HSE run on BiRbO2(001) surface [C2/c, #15], 10.1 Å thin film finished: electron affinity χ = 1.81 eV